Simulation summary

According to PET-OMat-S (machine-learned potential), MoCu3Te4 (P-43m) has a polycrystalline P-wave velocity of 2.830 km/s, a S-wave velocity of the polycrystalline material of 1.684 km/s and a Debye temperature from elastic constants of 187.6 K. At the PBEsol level, Mn5RuFe4 (P4/mmm) shows a magnetic moment per atom of 1.5 Bohr magnetons per atom. At the PBEsol level, Mg2CaBN3 (P63/mmc) shows a volumetric mass density of 2.363 g/cm³, a ⟨d_NN⟩ of 1.764 Å, an a-axis length of 3.826 Å, a c-axis length of 15.69 Å and a ⟨d_NN⟩ (Ca site, 3-fold coordination) of 2.209 Å. According to r2SCAN, Pd2Te (P63/mmc) has a theoretical band gap E_g of 0.0 eV. According to r2SCAN, TiAu3 (Pmmn) has an a-axis length of 4.733 Å, a lattice constant b of 5.907 Å, a c-axis length of 4.845 Å, a volumetric mass density of 15.66 g/cm³ and a ⟨d_NN⟩ of 2.794 Å. According to HSE06, Li6PO5F (F-43m) has a threshold energy for strong absorption (10 per micrometer) of 8.066 eV, a R(589 nm) of 3.768 %, a refractive index n (λ = 589 nm) of 1.482, an extinction coefficient κ (λ = 589 nm) of 0.000, a refractive index n (λ = 193 nm) of 1.619 and an extinction coefficient κ (λ = 193 nm) of 0.000. At the SCAN+rVV10 level, C9H11ClN2O (P-1) (remark: doubtful) shows a harmonic average of the effective mass of holes over crystal directions of 1.906 mₑ. At the PBEsol+DMFT level, AuNiSn (P-62m) shows a largest paramagnetic-state d-shell local moment at long times of 0.072 Bohr magnetons, an instantaneous d-shell moment (maximum over sites) of 0.945 Bohr magnetons and a m*/m_band of 1.290. At the mBEEF level, CTe2 (carbon ditelluride) (Cmce) (under 3 GPa pressure) shows an electronic density of states near the Fermi level (within about 0.2 eV) of 0.102 states/eV per atom. According to PBEsol, Ba5SrTi4O14 (Amm2) (under 1.5 GPa pressure) has an effective mass of electrons of 0.60 mₑ. At the BEEF-vdW level, Fe2AlGe (Fmm2) (spins ferromagnetic) (remark: doubtful) shows a spin polarisation near the Fermi level of -8.94 %. According to r2SCAN, Pb3SSe2 (P-3m1) (+1.5% biaxial strain in the (0001) plane, other dimensions held) has a theoretical band gap E_g of 0.7 eV.